DFT results

| Compound | Case | Method | Remark | min. d(C–Ta), adsorbate C to surface Ta [Å] |
|---|---|---|---|---|
| 3-hexyne adsorbed on bare θ-TaN(0001), ending in Ta | coverage 1.12 per nm², intact | rev-vdW-DF2 | the surface is metastable, as it has a lower form | 2.26 |